Formula & Space group & System & Theory & Remark & Result \\
\hline
amorphous In-Zn-O with In:Zn = 1:1 & - & O atom (neighbours Zn at 1.85 Å (which has 4 O), In at 2.13 Å (6 O), In at 2.19 Å (6 O); 3.82 Å from the defect) at an O vacancy (charge 0; the missing O was bonded to 4 In; nearest metals In at 1.7 Å, In at 2.2 Å, In at 2.3 Å, In at 2.6 Å and Zn at 3.1 Å), 1 eV broadening, energy scale calibrated to ZnO's measured peak & LAK with a full core hole on r²SCAN geometries & such values missed their lab check; a learned potential made the glass; includes a lasting rearrangement of the glass & oxygen K-edge photoabsorption onset (defined by σ reaching 0.25 Mb) 531.08 eV; absorption-weighted mean photon energy ⟨E⟩ at the O K edge from 528 to 548 eV 538.54 eV; 1st peak energy in O K-XANES (of 3 peaks) 533.7 eV; position of the 2nd of 3 oxygen K-edge absorption peaks 538.9 eV; O K-edge absorption peak energy (3rd of 3 peaks) 544.5 eV \\
gallium antimonide & F$\bar{4}$3m, No. 216 & Na_i at a (110) anti-phase boundary (APB), charge +1 & PBEsol on rescaled r²SCAN geometries (VASP) & not checked against measurements & segregation energy for the most stable site in the planar fault, with negative values meaning binding 0.051 eV; minimum segregation energy among sites near the fault, negative if attractive -0.048 eV \\
gas-phase reaction MoCl5 + SiH(OSiH3)3 → Mo(Si(OSiH3)3)Cl4 + HCl & - & second reactant: a molecular model of a hydride; surface modeled: silica & ωB97X-D3(BJ) & - & H-Cl bond length in the second product (bond formed by the reaction) 1.28 Å; Mayer bond order of the new H-Cl bond in the second product 0.99 \\
the gas-phase reaction MoOCl4 + cyclo[OSiH2OSiH2] → MoO(OSiH2OSiH2Cl)Cl3 & - & second reactant: a molecular model of a siloxane ring of two Si; surface modeled: silica & PW6B95-D3(BJ)//ωB97X-D3(BJ) & not checked against measurements & ΔH‡(298 K) relative to separated reactants on the singlet surface -30.0 kJ/mol \\
OH-terminated amorphous Al$_2$O$_3$ (7.2 OH nm⁻²) & - & reaction O-[C4H12NSi]* + AlMe2(OiPr) → O-AlMe(OiPr)* + [C4H12NSi]Me (AlMe2(OiPr) = isopropoxodimethylaluminium) at a full inhibitor layer of bis(dimethylamino)dimethylsilane (bound by SiMe2(NMe2)2 + H* → SiC4H12N* + C2H7N; 1.8 per nm²), 1.11 nm² cell, gas at 10 Pa & transition-state theory on rev-vdW-DF2//r²SCAN+rVV10 & not checked against measurements; one patch of a glass that a learned potential made; the slab has a lower form; with estimated vibrations & log10 of net reaction events per site per second at 150 °C, disregarding competing reactions -18.4; log10 of net reaction events per site per second at 250 °C, disregarding competing reactions -13.6; log10 of net reaction events per site per second at 350 °C, disregarding competing reactions -12.0 \\
H atom transfer from adsorbed CH$_2$NH$_2$ to the Si-terminated NiSi$_2$(111) surface, leaving CH$_2$NH* & - & - & harmonic transition-state theory on rev-vdW-DF2 & this method missed its lab check on barriers & log10 k$_{fwd}$ (s⁻¹) at 200 °C 2.9; log10 k$_{fwd}$ (s⁻¹) at 300 °C 4.5; log10 k$_{fwd}$ (s⁻¹) at 400 °C 5.5; lg(k$_{rev}$/s⁻¹) at 300 °C, site-normalised, unit coverages 5.3 \\
H$_2$SO$_4$ attack on a Ge(OH)$_3$-OSiH$_3$ cluster representing oxidized SiGe with Ge–O bond rupture in aqueous medium & - & 3 further explicit waters, etchant at 1 mol/L, its parts already together, associative path & ωB97M-V/SMD//B3LYP-D4 & this method missed its lab check & ΔE$_{el}$(separated reactants → reactant complex) -58.3 kJ/mol; ΔE$_{elec}$ of TS1 (Ge–O formation, H transfer) vs. separated reactants -22.4 kJ/mol; ΔE$_{el}$ (separated reactants → INT1 adduct) -60.3 kJ/mol; E$_{el}$(TS2, H transfer) − E$_{el}$(separated reactants) -31.2 kJ/mol; electronic energy of the second intermediate (adduct) relative to the isolated reactants -35.1 kJ/mol; relative electronic energy of TS3 (H transfer, separated reactants set to zero) -26.7 kJ/mol \\
sublimation of 1/4 Nb$_4$Cl$_{16}$F$_4$(s) to NbCl$_4$F(g) & - & molecular crystal, space group P-1, 1 formula unit per primitive cell & r²SCAN-D4//rev-vdW-DF2 & the same calculation in rev-vdW-DF2 missed its lab check on differences between like compounds & sublimation energy excluding zero-point and thermal contributions 86.7 kJ/mol; ΔH$_{sub}$(298 K) 82.2 kJ/mol \\
gaseous Sn(OMe)3⁺ & - & singlet, cation of: trimethoxotin & ωB97X-D3(BJ) & - & Sn(center)–O(ligand) distance 1.887 Å; angle O-Sn-O 120 ° \\
gaseous InMe2(NCO) & - & name: (isocyanato)dimethylindium & ωB97M-V without VV10//ωB97X-D3(BJ) & not checked against measurements & α$_{iso}$ (static, electronic) 12.2 Å3 \\
adsorbate-free wurtzite-type ZnO(10$\bar{1}$0) & - & surface O atom (bonded to 3 Zn, and to Hf of the adsorbate; level with the adsorbate-free surface's top heavy atom; one of 2 alike) beside the adsorbed product of the step HfCl4 → HfCl3* + Cl*, coverage 0.75 per nm² & PBEsol ΔSCF on r²SCAN+rVV10 geometries & its lab check passed, but had no case like this; the product may have lower forms & O 1s BE (vs. E$_{vac}$ of the adsorbate-free surface, one-point calibration to experiment) 536.11 eV; O 1s core-level shift with respect to the substrate line 0.50 eV \\
reaction NbCl$_5$(gas) + 13/4 SiH$_2$Cl$_2$(gas) ⟶ NbSi$_2$(solid) + 5/4 SiCl$_4$(gas) + 13/2 HCl(gas) & - & - & RPBE//rev-vdW-DF2 & this method missed its lab check, putting depositions too far uphill & ΔE$_{rxn}$ (electronic) 2.89 eV; Gibbs reaction energy at 200 °C, all gases at 1 bar each 0.96 eV; Gibbs reaction energy at 300 °C, all gases at 1 bar each 0.58 eV; Gibbs reaction energy at 400 °C, all gases at 1 bar each 0.20 eV \\
the gas-phase dissociative ionization e⁻ + NiHBr → NiH + Br⁺ + 2 e⁻ & - & - & r²SCAN-D4//ωB97X-D3(BJ) & not checked against measurements & thermochemical threshold at 0 K 14.99 eV \\
OH-terminated amorphous TiO$_2$ (4.1 OH nm⁻²) & - & reaction O-H* + Ru(acac)3 → O-Ru(acac)2* + Hacac (Ru(acac)3 = tris(acetylacetonato)ruthenium), 1.46 nm² cell, gas at 10 Pa & transition-state theory on r²SCAN+rVV10 & this method missed its lab check on sticking probabilities; a lower, reacted state exists; one patch of a glass that a learned potential made; the saddle covers only part of the step & activation energy of the reaction from the adsorbed state, from the local Arrhenius slope at 250 °C 1.16 eV; log10(ν / s⁻¹) of the reaction out of the adsorbed state at 250 °C 12.3; log10 of the rate constant from the adsorbed state in s⁻¹ at 250 °C 1.2; base-10 logarithm of the reverse rate coefficient in s⁻¹ at 250 °C 3.1; base-10 logarithm of the reactive sticking coefficient, 250 °C -5.8 \\
CH$_2$CHCHC adsorbed on the Ru(10$\bar{1}$1) surface & - & - & rev-vdW-DF2 & - & shortest adsorbate-to-substrate C–Ru bond distance 2.08 Å; shortest adsorbate-to-substrate H–Ru bond distance 2.01 Å; maximum C–C bond distance in the adsorbate 1.48 Å; max. C-H bond length (adsorbate) 1.15 Å \\
nitrogen substituting for oxygen in amorphous indium gallium zinc oxide (In:Ga:Zn = 4:2:3) & - & at an O site originally bonded to Ga at 1.89 Å, Ga at 1.92 Å, In at 2.29 Å, In at 2.30 Å & HSE06 & a learned potential made the glass; not checked against measurements, and a related check on crystals missed; one site in one model & O vacancy filling energy relative to ½N$_2$ (q = 0 empty, q = -1 filled, E$_F$ at the CBM, negative if exothermic) -0.42 eV; O vacancy filling energy relative to ½N$_2$ (q = +2 empty, q = -1 filled, E$_F$ at the CBM, negative if exothermic) 0.50 eV \\
gas-phase reaction BeEt2 → BeHEt + C2H4 & - & - & r²SCAN-D4//PBE0-D3(BJ) & not checked against measurements & heat of reaction at 298 K (ΔH, negative if exothermic) 131.4 kJ/mol \\
a-InGaZnO (In:Ga:Zn = 3:1:2) & - & O atom (neighbours Ga at 1.87 Å (which has 4 O), Zn at 2.19 Å (4 O), In at 2.31 Å (5 O), In at 2.35 Å (5 O); 2.79 Å from the defect) at an O vacancy (charge +2; the missing O was bonded to 3 In and 1 Zn; nearest metals In at 2.4 Å, In at 2.4 Å, In at 2.4 Å, Zn at 2.9 Å and In at 3.2 Å) & LAK ΔSCF on r²SCAN geometries & not checked against measurements; a learned potential made the glass; without the cell's charged background, about 0.2 eV higher per unit of positive charge & O 1s chemical shift in binding energy, referenced to the average of all O sites in the defect-free film 0.29 eV \\
tetragonal HfO$_2$ (P42/nmc) & - & clamped to the polar phase's (011) plane at +2% biaxial strain, in its own lowest orientation & PBEsol & not checked against measurements; the tetragonal cell is distorted, and is tetragonal only on average & minimum pseudocubic lattice parameter 5.031 Å; intermediate edge length of the pseudocubic cell 5.031 Å; pseudocubic long-axis length 5.333 Å \\
cyclo[CH2CH2CH2CHCH] adsorbed on Co(0001) & - & - & detailed balance with unit sticking on r²SCAN+rVV10//rev-vdW-DF2 & the same calculation in rev-vdW-DF2 missed its lab check on binding energies & common logarithm of the desorption rate coefficient k$_{des}$ in s⁻¹ at 200 °C 3.4; common logarithm of the desorption rate coefficient k$_{des}$ in s⁻¹ at 300 °C 5.8; common logarithm of the desorption rate coefficient k$_{des}$ in s⁻¹ at 400 °C 7.6 \\
a-InGaZnO (In:Ga:Zn = 5:1:6) & - & In atom (bonded to 5 O; 3.95 Å from the defect) at interstitial H (charge +1; as a hydroxyl; nearest metals Zn at 2.4 Å, Zn at 2.4 Å, In at 2.5 Å, Zn at 2.8 Å and In at 2.9 Å) & r2SCAN & such values missed their lab check, which had only other elements; a learned potential made the glass & nuclear quadrupole interaction constant C_Q(¹¹⁵In) 194 MHz; asymmetry parameter η of the electric field gradient tensor 0.86 \\
aqueous-phase hydrolysis by H2O of the Si–O bond of the SiO_xN_y model cluster Si(NH$_2$)$_3$-OSiH$_3$ & - & 3 further explicit waters, in pure water, an alternative to the lowest path found, associative path & ωB97M-V/SMD//B3LYP-D4 & this method missed its lab check & overall free-energy barrier ΔG‡ (25 °C, largest climb from the reactants or any earlier minimum) 82.8 kJ/mol \\
zincblende gallium arsenide & - & C$_{i}$ defect, charge +1, spin 1/2, about C2v symmetry, nucleus: As with 1 C at 1.92 Å and 3 Ga at 2.46 to 2.61 Å, 1.92 Å from the atom with the most spin, mean of 2 alike & HSE06 & the isotropic part lacks core polarization; in a test radical the isotropic part was over 25% off the all-electron value & ⁷⁵As isotropic hfcc -37.4 MHz; axial hyperfine interaction parameter b for ⁷⁵As (where A∥ = a + 2b) -8.06 MHz \\
aqueous cleavage of the Hf-O bond of Hf(OH)3-OY(OH)2(H2O) (a cluster model of doped or mixed HfO2) by water & - & 3 further explicit waters, in pure water, hydrolysis & ωB97M-V/SMD//B3LYP-D4 & this method missed its lab check; includes the metal's uptake of water; the metal may hold too few waters; forms with a further bridge, which can be much lower, were left out & reactant-complex free energy at 25 °C, referenced to the free reactants -110.6 kJ/mol; activation free energy ΔG‡ for breaking the Hf-O bond at 25 °C (referenced to infinitely separated reactants) -48.9 kJ/mol; ΔG(separated reactants → product complex) at 25 °C -52.9 kJ/mol \\